DFT results

At the r2SCAN on r2SCAN+rVV10 geometries level, a Cl atom (in Cl4Nb; bonded to Nb, and to Ir of the surface; Cl-Nb 2.82 Å, Cl-surface Ir 2.41 Å) of reacted NbCl5 (split into Cl4Nb (on Ir and O) and Cl (on Ir)) on Ir(111) slab with a p(2×2) array of O adatoms in threefold fcc positions (¼ monolayer) (surface coverage 0.98 nm⁻²) (remark: other products may be lower) shows a Bader charge of Cl (ground state) of -0.44 e, a Bader charge of Cl (with the core hole, counting its charge) of 0.02 e and an adsorbate's gain of Bader electrons with the core hole (which overstates the charge transfer) of 0.69. At the r2SCAN on r2SCAN+rVV10 geometries level, a Cl atom (bonded to Cl) of intact adsorbed Cl2 on non-crystalline Al2O3 carrying 7.2 fluorine atoms per nm² of surface (surface coverage 0.90 nm⁻²) (remark: one small patch, and a learned potential made the glass; the surface is metastable, as it has a lower form) shows a Bader charge of Cl (ground state) of 0.11 e. According to r2SCAN on r2SCAN+rVV10 geometries, a Cl atom (bonded to Zn of the surface) of reacted AlCl3 (split into AlCl2 (on O and Zn) and Cl (on Zn)) on hydroxyl-terminated wurtzite ZnO(0001) with bridging OH at a surface density of 5.6 nm⁻² (surface coverage 0.92 nm⁻²) (remark: the slab has an unscreened polarization field; other products may be lower) has a Bader charge of Cl (ground state) of -0.68 e, a Bader charge of Cl (with the core hole, counting its charge) of 0.02 e and an adsorbate's gain of Bader electrons with the core hole (which overstates the charge transfer) of 0.28. At the r2SCAN on r2SCAN+rVV10 geometries level, a surface Cl atom (bonded to C of the adsorbate; 0.8 Å above the adsorbate-free surface's top heavy atom) beside reacted CF2 (turned into CClF2 (with Cl from the slab, on Si)) on (111) face of silicon whose topmost atoms each carry a single chlorine atom (surface coverage 0.87 nm⁻²) (remark: other products may be lower) shows a Bader charge of Cl (ground state) of -0.19 e and a Bader charge of Cl (with the core hole, counting its charge) of 0.29 e.